1. SiC [P6₃mc], one N atom replacing one C atom at the (0001)-plane stacking fault SF(4,1), 4H polytype, Zhdanov symbol read towards the Si-terminated face, charge state q = +1: HSE06 on r2SCAN geometries (VASP) (remark: not checked against measurements; uncertain by about 0.005 eV from the potential step across the fault) segregation energy (on the site nearest the fault plane, negative if bound, from the bulk's hexagonal site, from the side of the polar fault on which the guest's energy is lower) 0.095 eV, segregation energy (on the lowest site near the fault, negative if bound, from the bulk's hexagonal site, from the side of the polar fault on which the guest's energy is lower) 0.036 eV
2. Ru [Fm3̄m], Rh substituting for Ru at the (111) coherent twin boundary: PBEsol on r2SCAN geometries (remark: not checked against measurements) segregation energy (on the site nearest the fault plane, negative if bound) 0.139 eV, segregation energy (on the lowest site near the fault, negative if bound) -0.025 eV